Computed values

Nb(S2)(P2S6) [Cmce] by r²SCAN+rVV10 -> ΔH<sub>f</sub> -0.52 eV atom⁻¹
Ba1 Br6 K4 [No. 63] by r²SCAN+rVV10 -> ΔH<sub>f</sub> -2.11 eV atom⁻¹